DFT results

* rhombohedral Si$_3$C (R3m): DFT (r2SCAN) frequency of the lowest Γ-point optical mode (negative values denote imaginary frequencies) 160.6 1/cm
* monoclinic TaW$_2$N$_3$ (Cm): MACE-MPA-0 (machine-learned potential) frequency of the lowest Γ-point optical mode (negative values denote imaginary frequencies) 112.6 1/cm
* 3C-SiC (F-43m), -1.5% uniaxial strain along [001], other dimensions held: MEAM (force field) frequency of the lowest Γ-point optical mode (negative values denote imaginary frequencies) 1151 1/cm
* rhombohedral ordered TlCl$_{0.5}$I$_{0.5}$ (R-3m), lattice parameters set to K$_2$ClI values: DFT (LDA) frequency of the lowest Γ-point optical mode (negative values denote imaginary frequencies) 39.55 1/cm
* monoclinic CsYAl$_8$ (C2/m): PET-OMAD-S (machine-learned potential) frequency of the lowest Γ-point optical mode (negative values denote imaginary frequencies) 74.49 1/cm
* tetragonal Ba$_2$AgInO$_4$ (P4/mmm): DFT-PBE (remark: doubtful) frequency of the lowest Γ-point optical mode (negative values denote imaginary frequencies) 43.93 1/cm
* trigonal ordered Zn$_2$Ge$_{0.5}$Si$_{0.5}$O$_4$ (P3m1): SevenNet-l3i5 (machine-learned potential) frequency of the lowest Γ-point optical mode (negative values denote imaginary frequencies) -31.49 1/cm
* monoclinic TaW$_7$ (P2/m): PET-OMat-S (machine-learned potential) frequency of the lowest Γ-point optical mode (negative values denote imaginary frequencies) 94.99 1/cm
* MoRu2Al (Fm-3m), at 9 GPa: PET-OMat-S (machine-learned potential) frequency of the lowest Γ-point optical mode (negative values denote imaginary frequencies) 193.6 1/cm
* orthorhombic ordered W$_{0.5}$Mo$_{0.5}$Se$_2$ (Pmmn), -4.5% [001] uniaxial strain, lateral dimensions fixed: GFN1-xTB (tight binding) frequency of the lowest Γ-point optical mode (negative values denote imaginary frequencies) 24.00 1/cm
* rhombohedral Hf$_2$WMo$_2$C$_5$ (R-3m): PET-OMat-S (machine-learned potential) frequency of the lowest Γ-point optical mode (negative values denote imaginary frequencies) -29.74 1/cm
* hexagonal Ta$_3$Mn$_3$Sn$_2$ (P-6m2): MACE-MPA-0 (machine-learned potential) frequency of the lowest Γ-point optical mode (negative values denote imaginary frequencies) 26.96 1/cm